Calculated properties

* wurtzite AlN in P63mc, C incorporated on the N sublattice (C_N), 1 of 18 replaced: revPBE (remark: doubtful: it includes the strain energy of another functional's geometry) ΔE_sub 4.41 eV
* orthorhombic Hf3P2 in Pnma, W incorporated on the Hf sublattice (W_Hf) (site 1 of 3), 1 of 24 replaced: r2SCAN meta-GGA (remark: doubtful: it includes the strain energy of another functional's geometry) ΔE_sub 2.23 eV
* chalcopyrite AgInS2 in I-42d, Hg substituting for Ag, 1 in 8: SevenNet-0 (machine-learned potential) ΔE_sub 0.15 eV
* monoclinic Be2Al3GaO8 in Pm, Cd incorporated on the Al sublattice (Cd_Al) (site 2 of 3), 1 of 9 replaced: DFT (PBE) ΔE_sub 7.33 eV
* tetragonal NbP in I41md, Sn incorporated on the P sublattice (Sn_P), 1 of 18 replaced: DFT (PBEsol) ΔE_sub 3.30 eV
* tetragonal SrHfO3 in I4/mcm, Ba incorporated on the Sr sublattice (Ba_Sr), 1 of 8 replaced: RPBE (remark: doubtful: it includes the strain energy of another functional's geometry) ΔE_sub 0.13 eV
* KO4Br in I41/a, Ba substituting for K, 1 in 4: DFT (PBEsol) (remark: doubtful) ΔE_sub -2.22 eV
* Al4P3As in Amm2, Pb substituting for Al (next to 1 As and 3 P), 1 in 16: DFT (PBE) ΔE_sub 2.38 eV
* BaPbTi2O6 in I4mm, Cu substituting for Pb, 1 in 4: DFT (PBEsol) ΔE_sub 2.33 eV
* monoclinic HfZr5N6 in P2/m, C incorporated on the N sublattice (C_N) (site 2 of 4), 1 of 12 replaced: r2SCAN meta-GGA ΔE_sub 1.35 eV
* tetragonal YC2, Sc incorporated on the Y sublattice (Sc_Y), 1 of 8 replaced: DFT (PBEsol) ΔE_sub 0.45 eV
* zinc-blende GaBi in F-43m, Cd incorporated on the Ga sublattice (Cd_Ga), 1 of 16 replaced: MACE-MPA-0 (machine-learned potential) ΔE_sub 0.22 eV
* TaWS4 in P-6m2, Sb substituting for S (next to 3 W), 1 in 16: optB88-vdW (remark: doubtful: it includes the strain energy of another functional's geometry) ΔE_sub 2.94 eV
* orthorhombic Ga4AlB3N8 in Pmm2, Cd incorporated on the Ga sublattice (Cd_Ga) (site 2 of 3), 1 of 8 replaced: DFT (PBEsol) (remark: doubtful: it includes the strain energy of another functional's geometry) ΔE_sub 3.95 eV
* triclinic Mn4Al11 in P-1, Co incorporated on the Mn sublattice (Co_Mn) (site 1 of 2), 1 of 8 replaced: DFT (PBE) ΔE_sub -0.37 eV
* tetragonal LiMnNbO4 in P4322, F incorporated on the O sublattice (F_O) (site 1 of 2), 1 of 16 replaced: DFT (PBE) ΔE_sub 1.00 eV
* trigonal Nb4Se7Te in P3m1, Sb incorporated on the Nb sublattice (Sb_Nb) (site 4 of 4), 1 of 12 replaced: DFT (PBE) (remark: doubtful: it includes the strain energy of another functional's geometry) ΔE_sub 3.31 eV
* hexagonal NbMoS2Se2 in P-6m2, Fe incorporated on the Mo sublattice (Fe_Mo), 1 of 4 replaced: PBE+D3(BJ) ΔE_sub 1.91 eV
* Al4Te2SeS in P3m1, Zn substituting for Al (site 2 of 4), 1 in 16: DFT (PBEsol) (remark: doubtful: it includes the strain energy of another functional's geometry) ΔE_sub 0.73 eV
* tetragonal CuO in P42/mmc, N incorporated on the O sublattice (N_O), 1 of 16 replaced: WC (remark: doubtful: it includes the strain energy of another functional's geometry) ΔE_sub 2.24 eV
* monoclinic In2YAlN4 in Pm, Cd incorporated on the Y sublattice (Cd_Y), 1 of 4 replaced: DFT (PBEsol) ΔE_sub 5.05 eV
* monoclinic Ga4Al2As5N in Pm, Ge incorporated on the Ga sublattice (Ge_Ga) (site 2 of 4), 1 of 8 replaced: DFT (PBEsol) ΔE_sub 0.77 eV
* MoVS4 in P-6m2, Sc substituting for V, 1 in 4: PBE+D3(BJ) ΔE_sub -0.14 eV
* orthorhombic Ta2O5 in Cmmm, As incorporated on the O sublattice (As_O) (site 3 of 3), 1 of 20 replaced: r2SCAN+D3(BJ) (remark: doubtful: it includes the strain energy of another functional's geometry) ΔE_sub 7.03 eV
* tetragonal Cu2AgTaSe4 in P-42m, Mo incorporated on the Ta sublattice (Mo_Ta), 1 of 4 replaced: MACE-MPA-0 (machine-learned potential) ΔE_sub 1.61 eV
* α-SrSi2, Bi incorporated on the Si sublattice (Bi_Si), 1 of 16 replaced: PET-MAD-S 1.6 (machine-learned potential) ΔE_sub 0.67 eV
* orthorhombic Ti4GaAl3 in Pmmm, Nb incorporated on the Ti sublattice (Nb_Ti), 1 of 16 replaced: r2SCAN meta-GGA ΔE_sub 0.14 eV
* ScAl2Ga3As6 in P31m, Ti substituting for Al, 1 in 6: DFT (PBEsol) (remark: doubtful) ΔE_sub 0.79 eV
* ε-InSe in P-6m2, Bi substituting for Se (site 2 of 2), 1 in 16: PET-OMat-S+D3(BJ) (machine-learned potential) ΔE_sub 1.94 eV
* rhombohedral Hf4C3N in R-3m, B incorporated on the C sublattice (B_C) (site 2 of 2), 1 of 12 replaced: DFT (PBEsol) ΔE_sub 1.19 eV
* orthorhombic SrCuO2, Ba incorporated on the Sr sublattice (Ba_Sr), 1 of 8 replaced: DFT (PBEsol) (remark: doubtful) ΔE_sub 0.39 eV
* trigonal Zn6S2Se3Te in P3m1, Sb incorporated on the Se sublattice (Sb_Se) (site 1 of 3), 1 of 9 replaced: DFT-LDA (remark: doubtful: it includes the strain energy of another functional's geometry) ΔE_sub 2.33 eV